DFT results

ferroelectric orthorhombic (Pca2_1) ZrO<sub>2</sub>(111) sandwiched between short-circuited Au(111) electrodes (monodomain ferroelectric 6 cation layers thick, fcc Au strained to be commensurate with it, sharp interfaces, zero of polarization at cubic fluorite) was studied in r²SCAN+rVV10 (remark: not checked against measurements), where its mean out-of-plane polar cation-anion offset in the bulk equals 0.17 Å.
Within r²SCAN+rVV10, a short-circuited Nb(111)/wurtzite AlN(0001)/Nb(111) capacitor (8 cation layers thick, bcc Nb strained to match the film, abrupt interfaces, single domain) (remark: not checked against measurements) is found to have a mean out-of-plane polar cation-anion offset in the bulk of 0.59 Å.
Within r²SCAN+rVV10, the Ag(001)/P4mm-KNbO<sub>3</sub>(001)/Ag(001) junction in short circuit (17 cation planes thick, ending in NbO2, fcc Ag strained to fit the film, started as one domain, polarity named as it started) (remark: not checked against measurements) is found to have a mean out-of-plane polar cation-anion offset in the bulk of 0.14 Å.
Within r²SCAN+rVV10, a ferroelectric Pca2_1 Hf<sub>0.5</sub>Zr<sub>0.5</sub>O<sub>2</sub>(001) film sandwiched between N-terminated TiN(111) electrodes under short-circuit conditions (4 cation planes thick, ordered alloy, rock-salt TiN strained to fit the film, abrupt single-domain model, polarization counted from cubic fluorite, polarity named as it started) (remark: not checked against measurements) is found to have a mean out-of-plane polar cation-anion offset in the bulk of 0.29 Å.